First-principles data

[PBE] Bi₃AlIn₂ in #156: density = 6.513 g/cm³, mean nearest-neighbor separation = 2.867 Å, a-axis lattice constant = 4.735 Å, c = 11.60 Å, mean distance d_avg of the 4 nearest atoms from the Bi site = 2.901 Å
[PBE] SnCs₄S₄ in #215, +1.5% [110] uniaxial strain: density = 3.558 g/cm³, mean nearest-neighbor separation = 2.930 Å, minimum first-shell coordination distance d_min of S = 2.438 Å, longest S–X distance (X = first-shell neighbor) = 2.439 Å, mean ε_trans = -0.452 %